crystal, symmetry, case, functional, remark, result
Ba2 O3 Sr1, P-3m1, -, mBEEF, -, hole effective mass m_h* harmonically averaged over directions 1.777 m0
Al2 Ir3 Mn3 Ta3 Tl1, Imm2, -, r2SCAN+rVV10, -, hole effective mass m_h* harmonically averaged over directions 0.391 m0; mixing enthalpy with respect to F-43m TaMnIrAl and F-43m TaMnIrTl 7.152 meV atom⁻¹
Ba1 O8 Sb2 Sn1, P-3m1, -, PBEsol, doubtful, hole effective mass m_h* harmonically averaged over directions 2.036 m0
B1 Ga3 P4, P-4m2, -, LDA, -, hole effective mass m_h* harmonically averaged over directions 0.228 m0; isotropic shear modulus μ (Hill approximation) 62.57 GPa; isotropic Young's modulus in the Voigt–Reuss–Hill (VRH) scheme 156.9 GPa; elastic tensor component C11 193.8 GPa; elastic tensor component C12 43.23 GPa
Na2Mg2SbP, P4mm, 1 + 1 superlattice, PBEsol, -, hole effective mass m_h* harmonically averaged over directions 0.462 m0; isotropic shear modulus μ (Hill approximation) 19.56 GPa; isotropic Young's modulus in the Voigt–Reuss–Hill (VRH) scheme 49.16 GPa; frequency of the highest optical mode at Γ in the computed cell 316.9 cm-1; ν_H 0.257; longitudinal sound speed in the polycrystalline material 4.577 km s⁻¹
Ag1 H6 Rh1 Tl2, P-3m1, -, OFR2, doubtful, hole effective mass m_h* harmonically averaged over directions 0.839 m0
Cl5 Cs2 O1 Ta1, I4mm, -, TM, -, hole effective mass m_h* harmonically averaged over directions 1.695 m0
Cd1 Pb4 S4 Se1, R3m, -, LDA, doubtful: the gap is so narrow that the bands may be inverted, hole effective mass m_h* harmonically averaged over directions 0.155 m0
As1 B3 P1 Sb1, P3m1, -, PBEsol, -, hole effective mass m_h* harmonically averaged over directions 0.266 m0; isotropic shear modulus μ (Hill approximation) 115.3 GPa; isotropic Young's modulus in the Voigt–Reuss–Hill (VRH) scheme 268.1 GPa; elastic tensor component C11 293.9 GPa; elastic tensor component C12 55.29 GPa
Br4 Cd1 Na2, Cmmm, -, PBEsol+D3(BJ), doubtful, hole effective mass m_h* harmonically averaged over directions 1.555 m0
Ge1 Mg2 O6 Ti1, R3, -, AM05, -, hole effective mass m_h* harmonically averaged over directions 1.590 m0; mixing enthalpy with respect to R-3 MgTiO3 and R-3 MgGeO3 26.58 meV atom⁻¹
Br2 Cl1 Na3, Cmcm, -, LDA, -, hole effective mass m_h* harmonically averaged over directions 1.235 m0
Cd5 Hg3 S8, P3m1, -, PBEsol, doubtful: the gap is so narrow that the bands may be inverted, hole effective mass m_h* harmonically averaged over directions 0.162 m0
Co4 Nb1 Si4 Ta3, P-43m, -, GAM, doubtful, hole effective mass m_h* harmonically averaged over directions 0.676 m0
Ag1 Li3 O6 Si2, P2_1, -, PBEsol, -, hole effective mass m_h* harmonically averaged over directions 3.186 m0
Ca1 Pb1 Te2, R-3m, -, rSCAN, -, hole effective mass m_h* harmonically averaged over directions 0.280 m0